Calculated properties

The (110) surface of PbClBr (space group No. 62) (slab thickness = 7.8 Å) was studied in HSE06, where its surface energy equals 0.11 J/m².
Within HSE06, the (110) surface of SrCd2 (space group No. 74) (slab thickness = 8.5 Å) is found to have a surface energy of 0.68 J/m².
The (010) surface of Ag3SeF2 (space group Immm) (7.7 Å film) was studied in LDA, where its surface energy equals 0.50 J/m².
Within r2SCAN+SOC, the (100) surface of Sc4AsTe3 (space group No. 139) (slab thickness = 14.2 Å) (remark: doubtful: it includes the strain energy of another functional's geometry) is found to have a surface energy of 0.41 J/m².
Within r²SCAN, the (10-11) surface of SrMg2P2O8 (space group No. 147) (slab thickness = 3.9 Å) is found to have a surface energy of 0.60 J/m².
Within PBEsol, the (010) surface of In2AlF6 (space group No. 12) (slab thickness = 14.5 Å) is found to have a surface energy of 0.21 J/m².
Within TM, the (11-20) surface of AuSn2Sb (space group No. 166) (slab thickness = 8.4 Å) (remark: doubtful: it includes the strain energy of another functional's geometry) is found to have a surface energy of 0.67 J/m².
The (110) surface of NaLi2Sb (space group No. 225) (slab thickness = 12.0 Å) was studied in PET-MAD-S 1.6 (machine-learned potential), where its surface energy equals 0.58 J/m².
The (100) surface of Co3Ni8 (space group No. 12) (slab thickness = 11.3 Å) was studied in PET-OMat-S (machine-learned potential), where its surface energy equals 2.56 J/m².
Within r²SCAN, the (001) surface of MgB4 (space group No. 62) (slab thickness = 14.8 Å) is found to have a surface energy of 2.37 J/m².
Within HSE06, the (110) surface of Y3ScAg2 (space group P4/mmm) (5.0 Å film) (remark: doubtful: it includes the strain energy of another functional's geometry) is found to have a surface energy of 0.94 J/m².
Within WC, the (001) surface of Ba2GeO4 (space group No. 139) (slab thickness = 19.4 Å) (remark: doubtful: it includes the strain energy of another functional's geometry) is found to have a surface energy of 0.42 J/m².
Within SG4, the (001) surface of MgY2 (space group No. 63) (slab thickness = 8.1 Å) (remark: doubtful: it includes the strain energy of another functional's geometry) is found to have a surface energy of 1.08 J/m².
Within HSE06, the (11-20) surface of NaCd4P3 (space group R-3m) (4.3 Å film) is found to have a surface energy of 0.49 J/m².
Within HSE06, the (001) surface of HfCrAl4 (space group No. 51) (slab thickness = 13.1 Å) (remark: doubtful: it includes the strain energy of another functional's geometry) is found to have a surface energy of 0.78 J/m².
Within HSE06, the (100) surface of ZrTiZnGa (space group No. 119) (slab thickness = 6.2 Å) (remark: doubtful: it includes the strain energy of another functional's geometry) is found to have a surface energy of 1.72 J/m².